First-principles data

crystal & space group & lab value & functional & result \\
\hline
ordered Ge0.3Si0.7 & Imm2, no. 44 & - & optB88-vdW & calculated smallest direct gap 0.506 eV \\
cadmium silicon phosphide & Pna21, no. 33 & CdSiP2 (chalcopyrite, I-42d): density 3.997 g/cm³ (X-ray) & HSE06 & density 3.942 g/cm³; mean distance to the nearest neighbour 2.322 Å; lattice constant a 6.639 Å; lattice constant b 7.983 Å; lattice constant c 6.436 Å; mean distance from the Cd site to its 4 nearest neighbours 2.569 Å \\